formula, case, method, remark, result
c-[C(C)CHCHCHCH]* + O* → c-[C(C)CCHCHCH]* + OH* on Ru(0001), -, rev-vdW-DF2, not checked against measurements, reaction energy with each species adsorbed separately 0.99 eV
α-cristobalite SiO2(101) with 4.9 single Si-OH groups per nm², "reaction O-Hf(NEtMe)3* + H → O-Hf(NEtMe)2* + HNEtMe (ligand's removal by a hydrogen atom; following O-H* + Hf(NEtMe)4 → O-Hf(NEtMe)3* + HNEtMe; the grafted Hf is bonded to one O and one OH of the surface), 1.63 nm² supercell", rev-vdW-DF2//r2SCAN+rVV10, not checked against measurements, energy change on going from the separated reactants to the separated products 0.01 eV
bare Mo(110), "reaction [C5H14NSi]* + GaCl3 → Cl* + [C5H14NSi]GaCl2* at a full inhibitor layer of (dimethylamino)trimethylsilane (bound by SiMe3(NMe2) → SiC5H14N* + ½ H2; 2.0 per nm²), 1.54 nm² cell", optB88-vdW//r2SCAN+rVV10, not checked against measurements; other bonds change too, energy of the adsorbed products relative to the separated reactants -3.98 eV
Si(100) (2×1) reconstructed surface with every dimer atom capped by one H, "reaction Si-H* + Ru(PhEt)(Et-chd) → Si-Ru(Et-chd)(PhEt·H)* (Ru(PhEt)(Et-chd) = (1-ethyl-1,4-cyclohexadiene)(ethylbenzene)ruthenium), surface cell area 1.18 nm²", ωB97M-V//r2SCAN+rVV10, not checked against measurements; the path runs on past a lower product, energy of the adsorbed products relative to the separated reactants 0.01 eV